Simulation summary

compound, symmetry, functional, formation energy [eV per atom]
Al2 Se4 Yb1, Cccm, r2SCAN+rVV10, -1.36
Bi1 Li2 O6 Ta1, Pc, r2SCAN+rVV10, -2.18
B4 C17 Ti14 W4, P-3m1, DFT-r2SCAN, -0.75
Lu1 Ru4 Sc2 W1, R-3m, DFT-r2SCAN, -0.50
Co2Ni2BeSi3, Pn-3m, DFT-r2SCAN, -0.37
Ge1 Si1 Zr1, Cmcm, DFT-r2SCAN, -0.65
Cs1 S6 Ta1 Te2 W3, P-6m2, r2SCAN+rVV10, -0.92
Ca3 Ge1 O6, Cmc21, r2SCAN+rVV10, -2.58
Ba3 Hf2 O7, I4/mmm, DFT-r2SCAN, -3.52
Ac3 Be1 N3, P4/mmm, DFT-r2SCAN, -1.12
Be3 Ga2 O18 Si6, C2, DFT-r2SCAN, -2.79
Cs1 Rb2 S1 Se3 V1, Cmc21, r2SCAN+rVV10, -1.27
Ir1 P1 Si1, Pmn21, DFT-r2SCAN, -0.64
Dy10 Ge1 O34 Si9, Cm, DFT-r2SCAN, -3.43
YCu3P2, P-3m1, DFT-r2SCAN, -0.65
Cl32 Re7 Se8 Ta1 Te8, P1, HSE06+D3, -0.69
Ca2 Ge1 Na4 Se2, P-3m1, DFT-r2SCAN, -1.08
BaMg2Si2, I4/mmm, DFT-r2SCAN, -0.40
La3 N6 Ti2, I4/mmm, DFT-r2SCAN, -1.63
P6 Sb1, C2/m, r2SCAN+rVV10, 0.04
Au2 Hg2 Pd9 Sb2 Sn1, Cmmm, DFT-r2SCAN, -0.33
F1 O4 P1 Sn1, C2/c, DFT-r2SCAN, -2.29
Li3Sc2Sn3, P63/mcm, DFT-r2SCAN, -0.50
O7 Sm2 Ti2, Fd-3m, DFT-r2SCAN, -3.60